Calculated properties

According to HSE06, Ag3Cu3Ti4 (No. 38) (remark: not the ground state) has a total magnetic moment per atom of 0.39 μ_B/atom.
According to HSE06, tetragonal double perovskite Ba2HoO6Ta (100) (5.9 Å film) has a total magnetic moment per atom of 0.40 μ_B/atom.
At the OFR2 level, CrMnSiV (No. 216) (remark: doubtful) shows a total magnetic moment per atom of 0.50 μ_B/atom.
At the HSE06 level, beta-O3Pu2 shows a total magnetic moment per atom of 2.00 μ_B/atom.
At the vdW-DF level, V4W5 (100) (No. 139) (9.2 Å film) shows a total magnetic moment per atom of 0.41 μ_B/atom.
At the WC level, cubic double perovskite CrNbO6Sr2 (remark: not the ground state) shows a total magnetic moment per atom of 0.30 μ_B/atom.
At the PBEsol level, the (110) surface of CrMn2Si (P4/mmm) (3.9 Å film) (remark: doubtful) shows a total magnetic moment per atom of 0.57 μ_B/atom.
According to r2SCAN, CrFe2Rh3 (010) (No. 65) (5.6 Å film) has a total magnetic moment per atom of 1.85 μ_B/atom.
At the optPBE-vdW level, the (100) surface of CeCuOTe (P4/nmm) (12.1 Å film) shows a total magnetic moment per atom of 0.25 μ_B/atom.
According to HSE06, DyNiSi2 (No. 63) (remark: not the ground state) has a total magnetic moment per atom of 1.27 μ_B/atom.
According to HSE06, AlCo6Fe5 (001) (No. 71) (11.9 Å film) has a total magnetic moment per atom of 2.08 μ_B/atom.
According to vdW-DF-C09, MnRu5 (No. 10) has a total magnetic moment per atom of 0.20 μ_B/atom.
At the PBEsol level, Co2FeNb3Ti6 (No. 65) shows a total magnetic moment per atom of 0.09 μ_B/atom.
At the WC level, Co3Ni2Pt (No. 156) shows a total magnetic moment per atom of 1.12 μ_B/atom.
At the r2SCAN+rVV10 level, H6K2Mn (110) (No. 225) (8.6 Å film) shows a total magnetic moment per atom of 0.33 μ_B/atom.
According to PBEsol+SOC, a (110) film of DyAl (about 10 Å thick, with Lu for the outermost Dy) has a total magnetic moment per atom of 1.15 μ_B/atom.
At the rVV10 level, a two-dimensional (2D) nanosheet of MnO4Pd (No. 12) (1 layer) (remark: not the ground state) shows a total magnetic moment per atom of 0.50 μ_B/atom.
At the r2SCAN level, CoNi4 (No. 87) shows a total magnetic moment per atom of 0.95 μ_B/atom.
According to PBEsol, C1b MnPtSn has a total magnetic moment per atom of 1.20 μ_B/atom. Experiment gives it a saturation moment per atom of 1.14 μB (C1b).
According to PBEsol, CoPd5 (100) (No. 65) (3.8 Å film) has a total magnetic moment per atom of 0.66 μ_B/atom.
According to r2SCAN, MnPd4 (No. 87) (remark: not the ground state) has a total magnetic moment per atom of 1.07 μ_B/atom.
At the HSE06 level, Rh2Ni (Pmmn) shows a total magnetic moment per atom of 0.64 μ_B/atom.
At the WC level, Al6Co6Nb2TaW (No. 107) shows a total magnetic moment per atom of 0.13 μ_B/atom.
According to r2SCAN, a (110) film of VCoAs (about 8 Å thick (on the ordered crystal's own axes), with Fe for the outermost Co) (remark: doubtful) has a total magnetic moment per atom of 0.17 μ_B/atom.